Computed values

compound	case	method	remark	result
gaseous Fe(C2H4)(CO)3	name: tricarbonyl(ethylene)iron	ωB97X-D3(BJ)	a ground state's spin is unsure	length of the shortest bond between central Fe and ligand C 1.839 Å; longest center-to-ligand Fe–C distance 2.180 Å; smallest carbon–iron–carbon angle 97 degrees; max. bond angle C-Fe-C 103 degrees; smallest C-Fe-C2H4 angle 106 degrees; largest C-Fe-C2H4 angle 124 degrees
gaseous FeCpH(CO)	name: carbonyl(cyclopentadienyl)hydridoiron	ωB97X-D3(BJ)	-	length of the shortest bond between central Fe and ligand C 1.800 Å; longest center-to-ligand Fe–C distance 2.219 Å; distance between the central Fe atom and a coordinating H atom 1.536 Å; C–Fe–Cp(centroid) angle 137 degrees; angle subtended at Fe by C and H 91 degrees; Cp–Fe–H bond angle 131 degrees
gaseous Fe(iPrCp)2	-	PBE0-D3(BJ)	-	shortest Fe-C bond in the coordination sphere of the central atom 2.032 Å; upper end of the range of central Fe to ligand C distances 2.044 Å; IAO charge on the central Fe 0.78 e; Bader partial charge on the Fe centre 0.78 e
gaseous Fe(CO)4(OH2)⁺	doublet, cation of: aquatetracarbonyliron	ωB97X-D3(BJ)	-	length of the shortest bond between central Fe and ligand C 1.846 Å; longest center-to-ligand Fe–C distance 1.946 Å; distance between the central Fe atom and a coordinating O atom 2.065 Å; smallest carbon–iron–carbon angle 88 degrees; max. bond angle C-Fe-C 172 degrees; smallest ∠(C–Fe–O) 90 degrees
gaseous Fe(CO)3(CNMe)	name: tricarbonyl(methyl isocyanide)iron	ωB97X-D3(BJ)	a ground state's spin is unsure	length of the shortest bond between central Fe and ligand C 1.840 Å; longest center-to-ligand Fe–C distance 1.983 Å; smallest carbon–iron–carbon angle 98 degrees; max. bond angle C-Fe-C 121 degrees
gaseous Fe(allyl)⁺	triplet, cation of: (allyl)iron	ωB97X-D3(BJ)	a ground state's spin is unsure	length of the shortest bond between central Fe and ligand C 2.038 Å; longest center-to-ligand Fe–C distance 2.062 Å